AgAlTe2 [I-42d] / PBEsol, with HSE06's band energies / acoustic phonons' share of the electrons' resistance, to the nearest 5% 5 % / momentum relaxation time of electrons 100 fs / electron mobility from full matrix elements, along the best axis 1300 cm²/(V s) / size of the Seebeck coefficient with 10¹⁸ electrons per cm³, by that model 220 μV/K / electrons' density-of-states mass on HSE06's bands 0.14 mₑ / acoustic phonons' share of the holes' resistance, to the nearest 5% 5 %